With unimolecular rate theory on PBE0-D3(BJ), we obtain for gaseous Al(CH3CH(CH2)CH3)2(acac) (10 Pa in 100 Pa of N2, acac: acetylacetonate) (remark: the same calculation in ωB97M-V missed its lab check on main-group rates) a log₁₀ of the overall single-step unimolecular decomposition rate (s⁻¹) at 100 °C of -14.2, a log₁₀ of the overall single-step unimolecular decomposition rate (s⁻¹) at 200 °C of -8.3, a log₁₀ of the overall single-step unimolecular decomposition rate (s⁻¹) at 300 °C of -4.4, a log₁₀ of the overall single-step unimolecular decomposition rate (s⁻¹) at 400 °C of -1.6 and a T at which k_uni,tot = 0.01 s⁻¹ (one-step decomposition) of 385 °C.
With unimolecular rate theory on CCSD(T)//PBE0-D3(BJ), we obtain for gaseous Zn(N(CH3)2)(C2H5) (10 Pa in 100 Pa of N2) (remark: the same calculation in ωB97M-V missed its lab check on main-group rates) a log₁₀ of the overall single-step unimolecular decomposition rate (s⁻¹) at 100 °C of -11.5, a log₁₀ of the overall single-step unimolecular decomposition rate (s⁻¹) at 200 °C of -6.4, a log₁₀ of the overall single-step unimolecular decomposition rate (s⁻¹) at 300 °C of -3.0, a log₁₀ of the overall single-step unimolecular decomposition rate (s⁻¹) at 400 °C of -0.7 and a T at which k_uni,tot = 0.01 s⁻¹ (one-step decomposition) of 340 °C.